First-principles data

BN, recoiling B atom, hexagonal BN structure, bonded to 3 N, 192-atom cell at 0 K, at r2SCAN+rVV10's lattice, kicked along [0.37 -1 0.63 0.62], 58° from pointing at a bonded neighbour, on a line that passes 0.6 Å from the N atom 4.1 Å ahead, one trajectory after a recoil of 39.1 eV
functional: RPBE on r²SCAN geometries
remark: not checked against measurements; run without spin, though a magnetic state lies lower
total formation energy of the relaxed residual defects: 15.18 eV